DFT results

Within DFT (r2SCAN), Hf4C3P (R-3m, No. 166) is found to have a volumetric mass density of 11.77 g/cm^3, an energy relative to competing phases of 21 meV/atom, a cohesive energy of the solid of 7.61 eV atom⁻¹ and a total DOS at the Fermi energy of 0.13 per eV per atom.
CaNiGe (P4/nmm) was studied in DFT (r2SCAN), where its volumetric mass density equals 4.98 g/cm^3, its energy relative to competing phases equals 22 meV/atom, its cohesive energy of the solid equals 4.10 eV atom⁻¹ and its total DOS at the Fermi energy equals 0.69 per eV per atom.